| Formula | System | Functional | Remark | Result |
|---|---|---|---|---|
| interstitial H near the SiO2/Si0.75Ge0.25(110) interface, with the Si0.75Ge0.25 strained to Si | 0.6 Å into the Si0.75Ge0.25 from interface 2, bonded to 1 O at charge +1, bonded to 1 Si at charge -1 | HISS | one site in one model; its depth differs with its charge; the same calculation in HSE06 missed its lab check | ε(+1/-1) − E_VBM, Si0.75Ge0.25 0.85 eV |
| H interstitial near the interface of coherent Si0.75Ge0.25 on Si(001) | 1.3 Å into the Si0.75Ge0.25 from interface 1, bonded to 2 Si at charge +1, bonded to 1 Si at charge -1 | HSE06 hybrid DFT | one site in one model; a metastable level; this method missed its lab check | ε(0/-1) − E_VBM, Si0.75Ge0.25 0.34 eV; distance below the Si0.75Ge0.25 CBM of the Fermi level at which charge states 0 and -1 have equal formation energy 0.58 eV; defect level (0/-1) above E_V of silicon 0.60 eV; separation of the Si conduction-band bottom from the 0/-1 charge-state transition level, E_CBM − ε 0.53 eV |
| V_O defect in the vicinity of the interface between HfO2/SiO2 and Si0.75Ge0.25(001) coherently strained to Si | 0.1 Å into the amorphous SiO2 from interface 1, the upper (001) face of Si0.75Ge0.25 against SiO2, at a site bonded to 2 Si | TASK | one site in one model; one charge is only metastable; the same calculation in HSE06 missed its lab check | ε(0/-1) − E_VBM, Si0.75Ge0.25 3.09 eV; ε(0/-2) − E_VBM, Si0.75Ge0.25 2.11 eV; ε(-1/-2) − E_VBM, Si0.75Ge0.25 1.12 eV |